Simulation summary

Within r2SCAN + defect scattering theory, a nearest-neighbor N_i–V_Al pair in Al6Re intermetallic (Cmcm) (vacancy on the 8e Al site, in a hole beside the vacant site) (remark: not checked against measurements; only the initial slope, as a whole at.% may add far less; another form may be the real one) is found to have a direction-averaged residual resistivity per atomic percent in the dilute limit of 95.4 μΩ cm per at.%, a Δρ_0,a/c in the dilute limit of 145 μΩ cm per at.%, a b-axis residual resistivity per atomic percent in the dilute limit of 75.1 μΩ cm per at.% and a Δρ_0,c per at.% in the dilute limit of 66.4 μΩ cm per at.%.
Within PBEsol + defect scattering theory, a nearest-neighbor C_i–Vac_Al pair in Al3V intermetallic (I4/mmm) (vacancy on the 2b Al site, D022 structure) (remark: not checked against measurements; only the initial slope, as a whole at.% may add far less) is found to have a direction-averaged residual resistivity per atomic percent in the dilute limit of 61.5 μΩ cm per at.%.
Within LAK + defect scattering theory, interstitial N next to a vacancy of Ti in TiSi2 (Cmcm) (remark: not checked against measurements) is found to have a direction-averaged residual resistivity per atomic percent in the dilute limit of 86.0 μΩ cm per at.%.
Interstitial O next to a vacancy of Al in Cu3Al (Pmmn) (with the a axis shorter than b) was studied in LAK + defect scattering theory (remark: not checked against measurements; only metastable, as the same atoms are lower as a pair), where its direction-averaged residual resistivity per atomic percent in the dilute limit equals 15.9 μΩ cm per at.%.
Within RPBE + defect scattering theory, B on Al's site near Al on Ru's site in RuAl intermetallic (Pm-3m) (remark: not checked against measurements) is found to have a specific residual resistivity (dilute limit) of 10.5 μΩ cm per at.%.